DFT results

Compound  Space group  Case  Method  Result
monoclinic Al2 Co2 Si1  C2/m  -  HSE12  volume per atom 12.4 Å^3/atom
rhombohedral Al1 Bi1 S6 Sb2  R3m  -  DFT-LDA  volume per atom 21.8 Å^3/atom
monoclinic H4 Rb4 S3 Te1  Cm  -  DFT (PBEsol)  minimum optical phonon frequency ω_min at the Γ point (imaginary modes negative) 29.57 cm-1
CaSnO3  C2/m  -  HSE06 hybrid DFT  calculated direct band gap 4.008 eV
AgCu8  I4/mmm  +1.6% biaxial strain in the (001) plane  DFT (PBEsol)  volume per atom 12.0 Å^3/atom
rhombohedral Ag1 Au2 Si1  R3̄m  -  DFT-LDA  volume per atom 16.1 Å^3/atom
monoclinic Ge1 P1 Sb1 Zn1  Cc  -  PET-OMat-S (machine-learned potential)  G_VRH 34.93 GPa; Hill Young's modulus E_H 86.84 GPa; max. Γ phonon freq. (computed cell) 339.5 cm-1; ν_VRH 0.243; polycrystalline longitudinal sound velocity 4.580 km s⁻¹; transverse sound velocity v_t of the polycrystalline aggregate 2.668 km s⁻¹
tetragonal F4 Mg1 Rb1 Tl1  I4mm  +1.2% biaxial strain in the (001) plane  HSE06 hybrid DFT  calculated direct band gap 5.438 eV